Simulation summary

formula & case & method & remark & result \\
\hline
bare W(110) surface & reaction Mo(CO)6 → Mo(CO)5* + CO* at a full inhibitor layer of bis(dimethylamino)dimethylsilane (bound by SiMe2(NMe2)2 → SiC4H12N* + C2H6N*; 1.3 per nm²), simulation cell cross-section 1.48 nm² & r²SCAN+rVV10 & not checked against measurements; other bonds change too; the inhibitors move aside, over an unknown barrier & reaction energy (from the separated reactants to the adsorbed products) -2.70 eV \\
α-cristobalite SiO2(101) surface with 4.9 single silanol groups per nm² & C atom (in C4H9AlO; bonded to H, O and 2 C) of the adsorbed product of the step O-AlMe(OiPr)* + H → O-Al(OiPr)(CH2)* + H2 (earlier: AlMe2(OiPr) monomer binds at O-H and loses Me as CH4), 0.61 nm⁻² coverage & r²SCAN+rVV10 & the product may have lower forms & bond length C-H 1.10 Å; bond length C-O 1.43 Å; bond length C-C 1.52 Å; height above the adsorbate-free surface's top heavy atom 2.2 Å \\